r2SCAN meta-GGA run on LaAg₂Cd₂ (I4/mmm) finished: volume = 24.2 Å³/atom
PET-OMAD-S (machine-learned potential) run on Y₄SnPTe₂ (Imma) finished: volume = 26.9 Å³/atom
r2SCAN meta-GGA run on VAg₃ (I4/mmm) (remark: not the ground state) finished: volume = 17.1 Å³/atom
MACE-MPA-0 (machine-learned potential) run on Ti₃NP (I4/mcm) finished: volume = 13.0 Å³/atom